Within GGA-PBE, the (11-20) surface of HfSiC2 (P3m1) (5.0 Å film) is found to have a work function of 3.57 eV.